First-principles data

r²SCAN on r²SCAN+rVV10 geometries gives a surface Ge atom (bonded to H and 3 Ge; 0.5 Å below the adsorbate-free surface's top heavy atom; one of 2 alike) beside the adsorbed product of the step H2 → H* + H* (H2 dissociates at a bond to H) on p(2×2) asymmetric-dimer reconstruction of clean Ge(100) (coverage 0.78 per nm²) (remark: the product may have lower forms) a Bader charge of Ge (ground state) of 0.29 e, a Bader charge of Ge (with the core hole, counting its charge) of -0.01 e and a range of the initial-state Ge 3d5/2 shifts over the like atoms (highest less lowest) of 0.22 eV.